First-principles data

With optB88-vdW//rev-vdW-DF2, we obtain for the reaction HF* → F* + H* on Si-terminated hexagonal MoSi2(10-11) (remark: the same calculation in rev-vdW-DF2 missed its lab check) an activation energy (E_a) relative to the adsorbed reactant state of 0.41 eV and a TS energy vs. gas-phase reactant of 0.15 eV.